bare non-crystalline HfO2, C atom (in C2H3O2; bonded to 3 H and C) of reacted acetic acid (split into C2H3O2 (on Hf) and H (on O)), surface coverage 0.84 nm⁻² / PBEsol ΔSCF on r2SCAN+rVV10 geometries (remark: its lab check passed, but had no case like this; one small patch, and a learned potential made the glass; other products may be lower) / BE(C 1s) relative to E_vac of the surface prior to adsorption (single-line experimental calibration) 290.53 eV
hydroxyl-terminated α-Al2O3(0001) at a bridging OH coverage of 15.3 nm⁻², C atom (in CH3Ga; bonded to 3 H and Ga) of the adsorbed product of the step O-H* + O-GaMe2* → (O)2GaMe* + CH4 (earlier: GaMe3 binds at O-H and loses Me as CH4), surface coverage 0.73 nm⁻² / r2SCAN ΔSCF on r2SCAN+rVV10 geometries (remark: its lab check passed, but had no case like this; the product may have lower forms) / BE(C 1s) relative to E_vac of the surface prior to adsorption (single-line experimental calibration) 288.49 eV
α-cristobalite SiO2 (101) with silanol number αOH = 4.9 nm⁻² (single silanols), C atom (in C9H17N2O3Zr; bonded to H, O and 2 C; one of 2 alike) of the adsorbed product of the step O-Zr(C5H5)(NMe2)2* + O3 → O-Zr(NMe2)2(C5H5O3)* (earlier: ZrCp(NMe2)3 binds at O-H and loses NMe2 as HNMe2), surface coverage 0.61 nm⁻² / r2SCAN ΔSCF on r2SCAN+rVV10 geometries (remark: its lab check passed, but had no case like this; the product may have lower forms) / BE(C 1s) relative to E_vac of the surface prior to adsorption (single-line experimental calibration) 292.40 eV
bare (110)-oriented molybdenum surface, C atom (bonded to H and 2 C, and to 2 Mo of the surface) of intact adsorbed Mo(C6H6)2, surface coverage 0.89 nm⁻² / RPBE ΔSCF on r2SCAN+rVV10 geometries (remark: its lab check passed, but had no case like this; partly dissociated, with a bond stretched by over 18%) / BE(C 1s) relative to the Fermi edge with single-line experimental calibration 284.55 eV